DFT results

compound, case, theory, remark, result
CHCHCHCHCCHC(a) → CCHCHCHCCHC(a) + H(a) on the Rh(111) facet, -, harmonic transition-state theory on RPBE//rev-vdW-DF2, -, "log10 of the forward rate constant in s⁻¹ (200 °C) 9.0; log10 of the forward rate constant in s⁻¹ (300 °C) 9.7; log10 of the forward rate constant in s⁻¹ (400 °C) 10.3; log10 of the backward rate constant in s⁻¹ (300 °C, per site at unit coverages) 7.8"
the reaction Ni(iPr-dad)* → Ni* + iPr-dad* on Ni-terminated δ-Ni2Si(100) (axes b < a < c), "iPr-dad: 1,4-diisopropyl-1,4-diazabutadiene", harmonic transition-state theory on r2SCAN+rVV10//rev-vdW-DF2, the same calculation in rev-vdW-DF2 missed its lab check on barriers; an earlier saddle may be higher, "log10 of the forward rate constant in s⁻¹ (200 °C) 6.0; log10 of the forward rate constant in s⁻¹ (300 °C) 7.3; log10 of the forward rate constant in s⁻¹ (400 °C) 8.2; log10 of the backward rate constant in s⁻¹ (300 °C, per site at unit coverages) 8.7"
Mo(NH3)I* → Mo(NH2)I* + H* on the Mo/N-terminated β-Mo2N(001) surface, -, harmonic transition-state theory on optB88-vdW//rev-vdW-DF2, the same calculation in rev-vdW-DF2 missed its lab check on barriers, log10 of the forward rate constant in s⁻¹ (200 °C) 5.4; log10 of the forward rate constant in s⁻¹ (300 °C) 6.5; log10 of the forward rate constant in s⁻¹ (400 °C) 7.3
dissociation step BOC(CF3)(CHC(CF3)(O))(a) → hfac(a) + B(a) at the (211) face of Ir, hfac: hexafluoroacetylacetonate, harmonic transition-state theory on optB88-vdW//rev-vdW-DF2, the same calculation in rev-vdW-DF2 missed its lab check on barriers, "log10 of the forward rate constant in s⁻¹ (200 °C) 1.0; log10 of the forward rate constant in s⁻¹ (300 °C) 3.1; log10 of the forward rate constant in s⁻¹ (400 °C) 4.5; log10 of the backward rate constant in s⁻¹ (300 °C, per site at unit coverages) 6.6"
the reaction TaHCl4* + H* → TaCl4* + H2* on Al-terminated Al3Ta(110), -, harmonic transition-state theory on r2SCAN+rVV10//rev-vdW-DF2, the same calculation in rev-vdW-DF2 missed its lab check on barriers; a lower minimum lies just before the saddle, "log10 of the forward rate constant in s⁻¹ (200 °C, per site at unit coverages) 2.4; log10 of the forward rate constant in s⁻¹ (300 °C, per site at unit coverages) 4.4; log10 of the forward rate constant in s⁻¹ (400 °C, per site at unit coverages) 5.8"
the reaction SiF* + H* → HF* + Si* on Si-terminated C54-TiSi2(111), -, harmonic transition-state theory on optB88-vdW//rev-vdW-DF2, "the same calculation in rev-vdW-DF2 missed its lab check on barriers; a lower path, on which other bonds change too, may exist", "log10 of the forward rate constant in s⁻¹ (200 °C, per site at unit coverages) -4.3; log10 of the forward rate constant in s⁻¹ (300 °C, per site at unit coverages) -1.2; log10 of the forward rate constant in s⁻¹ (400 °C, per site at unit coverages) 1.0"
CH3C(CH3)C(CH3)CH3(a) → CH3C(CH2)C(CH3)CH3(a) + H(a) on the Ru(10-15) facet, -, harmonic transition-state theory on RPBE//rev-vdW-DF2, -, "log10 of the forward rate constant in s⁻¹ (200 °C) 11.7; log10 of the forward rate constant in s⁻¹ (300 °C) 11.9; log10 of the forward rate constant in s⁻¹ (400 °C) 12.1; log10 of the backward rate constant in s⁻¹ (300 °C, per site at unit coverages) 6.9; log10 of the reaction probability per collision from the gas (300 °C) -3.3"
SiClF3(ads) → SiF3(ads) + Cl(ads) on tetragonal MoSi2(110) (Mo/Si termination), -, harmonic transition-state theory on r2SCAN+rVV10//rev-vdW-DF2, the same calculation in rev-vdW-DF2 missed its lab check on barriers, "log10 of the forward rate constant in s⁻¹ (200 °C) 7.7; log10 of the forward rate constant in s⁻¹ (300 °C) 8.5; log10 of the forward rate constant in s⁻¹ (400 °C) 9.1; log10 of the backward rate constant in s⁻¹ (300 °C, per site at unit coverages) -1.5; log10 of the reaction probability per collision from the gas (300 °C) -3.1"
the reaction cyclo[CH(SiCl3)CHCHCHCH]* → cyclo[CH(SiCl2)CHCHCHCH]* + Cl* on Si-terminated Mo3Si(110), -, harmonic transition-state theory on rev-vdW-DF2, this method missed its lab check on barriers; DFT didn't follow the whole path, "log10 of the forward rate constant in s⁻¹ (200 °C) 6.1; log10 of the forward rate constant in s⁻¹ (300 °C) 7.3; log10 of the forward rate constant in s⁻¹ (400 °C) 8.3; log10 of the backward rate constant in s⁻¹ (300 °C, per site at unit coverages) -5.7; log10 of the reaction probability per collision from the gas (300 °C) -4.1"
reaction MoCp(CO)2(NO)* → Mo(cyclo[CCHCHCHCH])(CO)2(NO)* + H* on Mo(110) precovered with 1.7 (Cp) per nm², 1.75 nm² of surface per periodic cell, harmonic transition-state theory on RPBE//rev-vdW-DF2, "an adsorbed state may be short-lived; it may split as it lands; the barrier may be too high, as the path starts above the reactants' lowest state; may be too fast, as any rise to the separated fragments isn't counted", log10 of the forward rate constant in s⁻¹ (200 °C) -14.5; log10 of the forward rate constant in s⁻¹ (300 °C) -9.8; log10 of the forward rate constant in s⁻¹ (400 °C) -6.5
the reaction CH3CH2CH2* → CH3CHCH2* + H* on Cu(111), -, harmonic transition-state theory on rev-vdW-DF2, this method missed its lab check on barriers, "log10 of the forward rate constant in s⁻¹ (200 °C) 7.2; log10 of the forward rate constant in s⁻¹ (300 °C) 8.2; log10 of the forward rate constant in s⁻¹ (400 °C) 8.8; log10 of the backward rate constant in s⁻¹ (300 °C, per site at unit coverages) 7.3"
adsorbed Si3H8 + adsorbed F → adsorbed SiH3SiH2SiH2 + adsorbed HF on Si-terminated NbSi2(10-12), -, harmonic transition-state theory on optB88-vdW//rev-vdW-DF2, "the same calculation in rev-vdW-DF2 missed its lab check on barriers; a lower path, on which other bonds change too, may exist; only an estimate, as no saddle converged", "log10 of the forward rate constant in s⁻¹ (200 °C, per site at unit coverages) -4.4; log10 of the forward rate constant in s⁻¹ (300 °C, per site at unit coverages) -1.3; log10 of the forward rate constant in s⁻¹ (400 °C, per site at unit coverages) 0.9; log10 of the backward rate constant in s⁻¹ (300 °C, per site at unit coverages) 3.3"